compound  symmetry  method  c-axis electron effective mass [m_0]  effective mass of electrons along the crystallographic b axis [m_0]  electron mass parallel to the a-axis [m_0]
Y4GeO8  Pnma  r2SCAN  0.47  0.57  0.64